When the etch step *Al + *OH + HF(g) → *Al-F + H2O(g) (HF turning OH into H2O) on (10-10)-oriented AlN with one Al–OH bond per surface Al and one N–H bond per surface N (simulation box with 0.93 nm² in-plane area) is calculated with rev-vdW-DF2//r2SCAN+rVV10 (remark: not checked against measurements; the surface is metastable, as it has a lower form), the activation energy from the adsorbed state is 0.30 eV, the transition state energy E_TS referenced to the free reactants is -0.44 eV, the transition-state energy relative to the adsorbed products is 0.36 eV and the overall activation energy (maximum energy rise from any state to any later state, desorption included) is 0.39 eV.
When an inhibitor layer of acetylacetone (enol) (bound by Hacac + NH2* → C5H7O2* + NH3) on a-Si3N4 slab terminated by NH2 (4.3 nm⁻²) and NH (4.3 nm⁻²) (0.9 molecules per nm² in a 1.16 nm² surface cell) is calculated with r2SCAN+rVV10 (remark: one patch of a glass that a learned potential made; the slab has a lower form; this layer may not form), the covered area fraction (van der Waals spheres) is 0.27, the diameter of the widest gap between adsorbed molecules is 7.3 Å and the average height of each molecule's highest atom above the surface is 4.0 Å.
We ran r2SCAN+rVV10 on wz-Al0.75Sc0.25N with a cation-site La concentration of 16.7% ((0001) film, equibiaxial strain -1%, one SQS realization, cell contents Al28Sc12La8N48) (remark: not checked against measurements) and found that its a-axis length is 3.330 Å and its c-axis lattice parameter is 5.262 Å.
When single tungsten adatom on suspended monolayer HfS2 (1T polytype) without defects is calculated with r2SCAN+rVV10 (remark: this method missed its lab check; may not be converged), the binding energy at the global-minimum site with respect to the free atom, positive if bound is 4.32 eV, the transition-state energy for penetration relative to the free atom is -1.76 eV, the formation energy at the most stable site, referenced to bulk W is 4.04 eV and the ΔE_TS for passing through the sheet (ref. bulk W) is 6.60 eV.
We ran HSE06 on r2SCAN geometries on a Ga atom (with a share of the trapped electrons; neighbours O at 1.85, 1.86 and 1.90 Å; nearest metal Ga at 2.34 Å; 5.69 Å from the defect) at interstitial H (charge -1; as a hydroxyl; nearest metals Ga at 2.5 Å, In at 2.7 Å, In at 3.0 Å, In at 3.0 Å and In at 3.3 Å) in In-Ga-Zn oxide (amorphous, 3:1:1 metal atomic ratio) (remark: such values missed their lab check; a learned potential made the glass; it may ionize in a larger cell; metals trap two of the electrons, and in HSE06 such forms are almost never as stable as charge +1; includes a lasting rearrangement of the glass; the sign means little, as η is near 1) and found that its quadrupole interaction constant C_Q of the ⁷¹Ga nucleus is -11.5 MHz and its quadrupolar asymmetry parameter η_Q is 0.93.
We ran HSE06 on O-deficient site (V_O) with added N close to the a-HfO2/a-In2O3 interface (1.0 Å deep in a-HfO2, measured from interface 1) (remark: one site in one model; this method missed its lab check) and found that its isotropic hyperfine coupling constant A_iso of the 14N nucleus with the most spin density, charge state 0 is 22.5 MHz.
When an O atom (bonded to 1 In, 1 Ga and 1 Zn; 3.65 Å from the defect) at an O vacancy (charge 0; the missing O was bonded to 2 In and 2 Zn; nearest metals In at 2.1 Å, In at 2.1 Å, Zn at 2.5 Å, Zn at 2.6 Å and Ga at 3.7 Å) in amorphous InGaZnO4 of low density (5.24 g/cm³) is calculated with HSE06 on r2SCAN geometries (remark: such values missed their lab check; a learned potential made the glass; includes a lasting rearrangement of the glass), the nuclear quadrupole coupling constant C_Q of ¹⁷O is 5.16 MHz.
When H trapped at a vacancy of Si in TiSi (Pnma) (H next to 3 Ti) is calculated with RPBE on rescaled r2SCAN geometries (remark: not checked against measurements), the ZPE-uncorrected E_bind(H_i–vacancy) with attraction taken as positive is 1.07 eV and the zero-point-corrected vacancy binding energy E_bind of interstitial H (ZPE from r2SCAN, positive when binding is favorable) is 1.07 eV.
When the aqueous half-reaction [Mn(OH)3(H2O)3] + e⁻ ⇌ [Mn(OH)3(H2O)]⁻ + 2 H2O is calculated with ωB97M-V/C-PCM//B3LYP-D4 with no outer waters and a literature proton hydration energy (remark: the same calculation in ωB97M-V/SMD missed its lab check), the E° vs SHE is -0.12 V.
When the gas-phase TS for protolytic formation of SiHClI2 from SiH2I2 and HCl with release of H2 (reaction path with spin multiplicity 1) is calculated with ωB97X-D3(BJ), the forming-bond distance r(H–H) is 0.92 Å and the Mayer bond-order index for the developing H-H bond is 0.44.
We ran LDA on Yb-doped monoclinic ZrO2 (P21/c) with Yb on 12.5% of cation sites and charge-compensating vacancies on 3.12% of O sites (σ = 0, single SQS configuration, Zr28Yb4O62) (remark: not checked against measurements) and found that its tr(ε_∞)/3 is 5.11.
We ran rev-vdW-DF2//r2SCAN+rVV10 on bis(ethylcyclopentadienyl)ruthenium adsorbed on a full inhibitor layer of acetylacetone (enol) (bound by Hacac + OH* → C5H7O2* + H2O; 3.6 per nm²), less one molecule per cell, on amorphous Al2O3 with 7.2 OH per nm² (1.11 nm² cell) (remark: not checked against measurements; one patch of a glass that a learned potential made; the slab has a lower form) and found that its molecular E_ads, negative for exothermic adsorption is -0.65 eV.
When substitutional indium (InSi) in Si (charge state -1, free-carrier scattering neglected, defect concentration 1 × 10²⁰ cm⁻³, T = 300 K, RTA) is calculated with PBEsol (partly with r2SCAN force constants) + T-matrix and Boltzmann transport (remark: the same calculation in r2SCAN missed its lab check on dopants that give free carriers), the 50% accumulation frequency of the lattice thermal conductivity is 1.5 THz and the MFP below which phonons contribute 50% of the lattice thermal conductivity is 500 nm.
When tetragonal Ni2Ta (I4/mmm, tetragonal) (r2SCAN-optimized geometry) is calculated with r2SCAN (remark: the lattice has imaginary phonons at 295 K in one or more functionals), the areal ballistic conductance for transport normal to the (001) plane is 0.485 ×10¹⁵ S/m², the areal ballistic conductance for transport normal to the (100) plane is 0.556 ×10¹⁵ S/m², the areal ballistic conductance for transport normal to the (110) plane is 0.613 ×10¹⁵ S/m², the areal ballistic conductance for transport normal to the (101) plane is 0.554 ×10¹⁵ S/m² and the areal ballistic conductance for transport normal to the (111) plane is 0.605 ×10¹⁵ S/m².
When an isolated pair of neutral Nb and Ir atoms (lowest electronic state found, classical scattering by the repulsive part of the potential, by centre-of-mass energy) is calculated with scalar-relativistic ωB97M-V (remark: not checked against measurements), the σ_MT(E = 100 eV) is 4.78 Å², the σ_MT(E = 300 eV) is 3.27 Å², the σ_MT(E = 1000 eV) is 1.95 Å² and the σ_MT(E = 3000 eV) is 1.09 Å².
When a pair of neutral Ga and Mo atoms in vacuum (lowest state found, positive when the dipole vector (− to +) points toward Mo) is calculated with scalar-relativistic r2SCAN, the permanent dipole moment (PDM) at R = 0.3 Å is -1.66 D, the permanent dipole moment (PDM) at R = 0.35 Å is -1.12 D, the permanent dipole moment (PDM) at R = 0.4 Å is 0.36 D, the permanent dipole moment (PDM) at R = 0.45 Å is 0.46 D, the permanent dipole moment (PDM) at R = 0.5 Å is 3.27 D and the permanent dipole moment (PDM) at R = 0.6 Å is 3.85 D.